Simulation summary

r2SCAN run on InGa3N2Sb2 (space group R3m, rhombohedral), neutral Sb antisite on the In site (Sb(In)), 32-atom host supercell, chemical potentials taken from the elemental phases finished: E_form = 1.5 eV
HSE06 run on Sn2Ge5Se2Te5 (space group Cm, monoclinic), Sb atom occupying a Se lattice site (Sb(Se)) (next to 6 Ge), substituted fraction x = 1/6 finished: calculated width of the largest electronic gap close to EF = 0.575 eV, calculated energy gap between occupied and unoccupied states = 0.000 eV
PBEsol run on cerium copper silicide CeCu2Si2 (space group I4/mmm, tetragonal), (100) face, d_slab = 6.0 Å finished: surface energy per unit area = 1.8 J m-2
vdW-DF run on yttrium silver zirconium sulfide YAgZrS4 (space group Imma, orthorhombic) finished: calculated VBM–CBM gap = 0.7 eV
r2SCAN+D3(BJ) run on MgCd7Se3Te5 (space group Cm, monoclinic), As atom occupying a Se lattice site (As(Se)) (site 1 of 2), substituted fraction x = 1/6 finished: calculated width of the largest electronic gap close to EF = 1.142 eV, calculated energy gap between occupied and unoccupied states = 0.000 eV
r2SCAN+rVV10 run on intermetallic NbVFe2 (space group P4/mmm, tetragonal), Ti atom occupying a vanadium lattice site (Ti(V)), substituted fraction x = 1/8 (remark: doubtful) finished: substitution energy E_sub = -0.3 eV
HSE06 run on HfSnS2Se2 (space group C2, monoclinic), P atom occupying a S lattice site (P(S)) (3-fold site), substituted fraction x = 1/8 (remark: doubtful: it includes the strain energy of another functional's geometry) finished: substitution energy E_sub = 2.0 eV
MS0 run on In2Ga2N3As (space group R3m, rhombohedral), Pb atom occupying an In lattice site (Pb(In)) (4-fold site), substituted fraction x = 1/8 finished: density of electronic states g(E) within roughly 0.4 eV on either side of the Fermi level = 0.117 states/eV per atom
MACE-MPA-0 (machine-learned potential) run on Zr5P2S4 (space group R-3m, rhombohedral), neutral Zr-site vacancy (V(Zr)) (site 2 of 3), 33-atom host supercell, chemical potentials taken from the elemental phases (remark: doubtful: it includes the strain energy of another functional's geometry) finished: E_form = 1.8 eV
PBEsol run on (010) intermetallic CoNiAl3 surface (space group Imm2, orthorhombic), d_slab = 5.5 Å finished: E_vac − EF = 4.5 eV
r2SCAN run on Al3As2Sb (space group P1, triclinic), Ge atom occupying an Al lattice site (Ge(Al)) (site 4 of 6), substituted fraction x = 1/12 finished: cell parameter a = 4.170 angstrom, cell length b = 7.146 angstrom, length of lattice vector c = 10.91 angstrom, mean distance between the dopant and its 4 nearest neighbours = 2.619 angstrom, relative change in mean atomic volume = 0.590 %
r2SCAN run on tungsten aluminum selenide W4AlSe8 (space group F-43m, cubic), Br atom occupying a Se lattice site (Br(Se)) (4-fold site), substituted fraction x = 1/16 (remark: doubtful: the cell's symmetry or starting geometry may have kept it from a lower structure) finished: substitution energy E_sub = 0.3 eV
PBEsol run on thallium titanium oxide Tl2TiO3 (space group Pnma, orthorhombic), (100) face, d_slab = 6.3 Å (remark: doubtful: the cells may differ in a second way, such as a distortion that only some of them made, so their differences needn't come from the stated change) finished: calculated lowest direct band-gap energy E_dir = 3.020 eV
r2SCAN run on V5S8 (space group C2/m) finished: average volume per atom = 18 Å^3/atom
HSEsol run on NbWSi3C5 (space group P3m1, trigonal), neutral Cu interstitial defect (Cu(i)), supercell of 40 atoms (remark: doubtful: the cells may differ in a second way, such as a distortion that only some of them made, so their differences needn't come from the stated change) finished: density of electronic states g(E) within roughly 0.4 eV on either side of the Fermi level = 0.145 states/eV per atom
HSE06 run on intermetallic Hf2Mn3Fe (space group R-3m, rhombohedral), neutral Mn antisite on the Fe site (Mn(Fe)), supercell of 24 atoms finished: spin polarization near EF = -1.27 %, total spin magnetic moment of the cell = 41.67 μ_B, max. atomic spin moment ms = 3.513 μ_B